{"formula": "NdNiRuGe2 (001) surface", "sg": "P4/nmm", "xc": "RPBE", "activation barrier E_a for CO(ads) dissociation calculated with the RPBE functional [eV]": 1.69, "RPBE activation energy for CO dissociation from the gas phase [eV]": 1.20, "RPBE energy of CO fragments coadsorbed on neighboring sites [eV]": 0.25, "E_TS for CO dissociation in RPBE [eV]": 1.20, "adsorption energy of intact CO (RPBE) [eV]": -0.49}